Calculated properties

When Sc4BBi2 (space group I4/mmm) is calculated with DFT-PBEsol (remark: without LO-TO splitting), the top zone-centre optical mode is 570 1/cm.
We ran r2SCAN+rVV10 on a neutral F vacancy (VF) (2-fold site) in AgNi2GaF8 (space group Cmmm) (24-atom cell, chemical potentials of the pure elements) (remark: doubtful: it includes the strain energy of another functional's geometry) and found that its formation enthalpy is 4.5 eV.
We ran DFT-PBEsol on a neutral Al vacancy (VAl) in ZrAuAl2 (space group P4/mmm) (32-atom cell, chemical potentials of the pure elements) and found that its formation enthalpy is 2.2 eV.
We ran WC on K3Na3BiSb (space group Cm) and found that its calculated bandgap energy is 0.2 eV.